When orthorhombic Al2InGaPSb3 (No. 38) is calculated with HSE06 hybrid DFT, the average volume per atom is 28.3 Å³ per atom. We ran r2SCAN meta-GGA on tetragonal InGeS (No. 129) and found that its average volume per atom is 21.2 Å³ per atom. When InGaSe2 (P3m1) (at 0.5 GPa) is calculated with rVV10, the average volume per atom is 27.6 Å³ per atom. We ran DFT (PBEsol) on trigonal Ba3O2Te (No. 164) and found that its average volume per atom is 26.2 Å³ per atom.